* o-HfO₂ in Pca2₁, (Ti_Hf–Oᵢ) defect complex, charge +1, spin 1/2, about C1 symmetry, nucleus: O with 1 Ti at 1.99 Å and 2 Hf at 2.09 to 2.12 Å, 3.34 Å from the atom with the most spin: DD-PBE0 on HSE06 geometries (remark: this charge is never the stable one; the electron may be partly the host's own) a_iso(¹⁷O) -3.79 MHz, ¹⁷O dipolar hyperfine coupling T (A∥ = a_iso + 2T) -3.70 MHz, ¹⁷O quadrupolar coupling constant CQ -2.47 MHz, Voronoi spin population of the atom 0.021 electrons
* zircon-type ZrSiO₄, (La_Zr–La_Zr) defect complex, charge +2, spin 2, about C2 symmetry, nucleus: O with 1 Si at 1.66 Å, 1 Zr at 2.15 Å and 1 La at 2.73 Å, 5.14 Å from the atom with the most spin, mean of 2 alike: r²SCAN on HSE06 geometries (remark: the defect's images may have set the spin's place; in a test radical the isotropic part was over 25% off the all-electron value) a_iso(¹⁷O) -19.6 MHz, ¹⁷O dipolar hyperfine coupling T (A∥ = a_iso + 2T) -17.5 MHz
* HfZrO₄ in Pc, (Si_Hf–W_Hf) defect complex, polar orthorhombic phase, Hf and Zr in alternate (001) planes, charge 0, spin 1, about C1 symmetry, nucleus: O with 1 W at 2.06 Å, 1 Hf at 2.10 Å and 1 Zr at 2.14 Å, 2.06 Å from the atom with the most spin: r²SCAN on HSE06 geometries (remark: in a test radical the isotropic part was over 25% off the all-electron value) a_iso(¹⁷O) -1.80 MHz, ¹⁷O dipolar hyperfine coupling T (A∥ = a_iso + 2T) 1.84 MHz
* rutile GeO2 in P42/mnm, Ru on Ge's site, charge 0, spin 1, about D2h symmetry, nucleus: O with 2 Ge at 1.88 Å and 1 Ru at 1.95 Å, 1.95 Å from the atom with the most spin, mean of 2 alike: HSE a_iso(¹⁷O) 0.30 MHz, ¹⁷O dipolar hyperfine coupling T (A∥ = a_iso + 2T) -4.77 MHz, ¹⁷O quadrupolar coupling constant CQ 7.28 MHz, asymmetry parameter η 0.05, Voronoi spin population of the atom 0.080 electrons, p contribution to the site's PAW-sphere spin magnetisation 0.049 electrons
* monoclinic ZrO₂, Y_Zr center, charge 0, spin 1/2, about C1 symmetry, nucleus: O with 3 Zr at 2.05 to 2.17 Å, 2.77 Å from the atom with the most spin: PBEsol on HSE06 geometries (remark: a lower, rearranged state exists) a_iso(¹⁷O) -6.05 MHz, ¹⁷O dipolar hyperfine coupling T (A∥ = a_iso + 2T) -13.1 MHz, ¹⁷O quadrupolar coupling constant CQ -1.45 MHz, Voronoi spin population of the atom 0.085 electrons
* diamond-cubic Ge, (S_Ge–Oᵢ) defect complex, at the measured lattice, charge +1, spin 1/2, about C1 symmetry, nucleus: O with 2 Ge at 1.76 to 1.80 Å, part of the defect, 3.68 Å from the atom with the most spin: DD-PBE0 on HSE06 geometries a_iso(¹⁷O) -2.26 MHz, ¹⁷O dipolar hyperfine coupling T (A∥ = a_iso + 2T) -0.57 MHz, ¹⁷O quadrupolar coupling constant CQ -6.72 MHz, Voronoi spin population of the atom 0.006 electrons
* α-Al₂O₃, Sc_Al center, charge -1, spin 1/2, about C1 symmetry, nucleus: O with 3 Al at 1.81 to 1.95 Å and 1 Sc at 2.19 Å, 2.19 Å from the atom with the most spin, the highest in isotropic coupling's size of 3 such: HSE a_iso(¹⁷O) -7.62 MHz, ¹⁷O dipolar hyperfine coupling T (A∥ = a_iso + 2T) -1.52 MHz, ¹⁷O quadrupolar coupling constant CQ 2.93 MHz, asymmetry parameter η 0.73, Voronoi spin population of the atom 0.019 electrons, l = 0 projected spin population in the atom's PAW sphere 0.001 electrons
* HfSiO4 in I41/amd, P on Si's site next to Ti on Hf's site, charge 0, spin 1/2, about C2v symmetry, nucleus: O with 1 P at 1.52 Å, 1 Hf at 2.16 Å and 1 Ti at 2.62 Å, 2.62 Å from the atom with the most spin, mean of 2 alike: PBEsol on HSE06 geometries a_iso(¹⁷O) -16.7 MHz, ¹⁷O dipolar hyperfine coupling T (A∥ = a_iso + 2T) -1.19 MHz, ¹⁷O quadrupolar coupling constant CQ -5.50 MHz, Voronoi spin population of the atom 0.012 electrons
* C-type Y₂O₃, (F_O–Zr_Y) defect complex, charge +1, spin 1/2, on the Y site with 6 O at a mean 2.28 Å, about C1 symmetry, nucleus: O with 4 Y at 2.24 to 2.32 Å, 3.9 Å from the atom with the most spin: r²SCAN on HSE06 geometries (remark: in a test radical the isotropic part was over 25% off the all-electron value) a_iso(¹⁷O) -10.0 MHz, ¹⁷O dipolar hyperfine coupling T (A∥ = a_iso + 2T) -2.32 MHz
* quartz (SiO₂) in P3₂21, (S_O–V_Si) defect complex, charge -1, spin 1/2, about C1 symmetry, nucleus: O with 2 Si at 1.60 to 1.83 Å, 2.77 Å from the atom with the most spin: PBEsol on HSE06 geometries (remark: this charge is never the stable one) a_iso(¹⁷O) -5.33 MHz, ¹⁷O dipolar hyperfine coupling T (A∥ = a_iso + 2T) -2.47 MHz, ¹⁷O quadrupolar coupling constant CQ -6.14 MHz, Voronoi spin population of the atom 0.019 electrons
* rock-salt MgO, (Ga_Mg–Ti_Mg) defect complex, charge -1, spin 1, about C2v symmetry, nucleus: O with 5 Mg at 1.97 to 2.15 Å, 3.63 Å from the atom with the most spin, mean of 2 alike: PBEsol on HSE06 geometries a_iso(¹⁷O) -1.50 MHz, ¹⁷O dipolar hyperfine coupling T (A∥ = a_iso + 2T) -0.80 MHz, ¹⁷O quadrupolar coupling constant CQ 0.59 MHz, Voronoi spin population of the atom 0.005 electrons
* rutile TiO₂ in P4₂/mnm, (Al_Ti–Hᵢ) defect complex, charge -1, spin 1/2, about C1 symmetry, nucleus: O with 3 Ti at 1.87 to 2.03 Å, 2.03 Å from the atom with the most spin, the higher in isotropic coupling's size of 2 such: PBEsol on HSE06 geometries a_iso(¹⁷O) 3.74 MHz, ¹⁷O dipolar hyperfine coupling T (A∥ = a_iso + 2T) -1.71 MHz, ¹⁷O quadrupolar coupling constant CQ 0.99 MHz, Voronoi spin population of the atom 0.010 electrons
* β-Ga₂O₃ in C2/m, (Be_Ga–Li_Ga) defect complex, charge -2, spin 1/2, on the Ga site with 4 O at a mean 1.84 Å and the Ga site with 6 O at a mean 2.00 Å, about C1 symmetry, nucleus: O with 3 Ga at 1.86 to 1.95 Å, 2.67 Å from the atom with the most spin: DD-PBE0 on HSE06 geometries a_iso(¹⁷O) -14.0 MHz, ¹⁷O dipolar hyperfine coupling T (A∥ = a_iso + 2T) -10.0 MHz, ¹⁷O quadrupolar coupling constant CQ 5.27 MHz, Voronoi spin population of the atom 0.054 electrons